Calculated properties

formula, system, functional, remark, result
an As vacancy near the interface of Al2O3 on cation-terminated In0.5Ga0.5As(001), "7.9 Å into the In0.5Ga0.5As from interface 2, the lower cation-terminated (001) face of In0.5Ga0.5As against Al2O3, at a site bonded to 2 Ga + 2 In", HSE, one site in one model; this method missed its lab check, isotropic Ga-69 hyperfine coupling of the atom with the most spin (charge state 0) 1672.0 MHz
N vacancy close to the GaN(1-100)/SiO2 interface, "1.8 Å into the GaN from interface 2, at a site bonded to 4 Ga", HSE, one site in one model; this method missed its lab check, isotropic Ga-69 hyperfine coupling of the atom with the most spin (charge state 0) 1408.8 MHz
single O vacancy in the near-interface region of an amorphous Al2O3/(-201)-oriented β-Ga2O3 structure, "0.8 Å into the β-Ga2O3 from interface 2, at a site bonded to 3 Ga", HSE, one site in one model; this method missed its lab check, isotropic Ga-69 hyperfine coupling of the atom with the most spin (charge state +1) 3083.9 MHz
V_O with added H near the a-Al2O3/a-InGa3Zn2O8 interface, 1.2 Å into the amorphous Al2O3 from interface 1, HSE, one site in one model; this method missed its lab check, isotropic Ga-69 hyperfine coupling of the atom with the most spin (charge state 0) 2060.0 MHz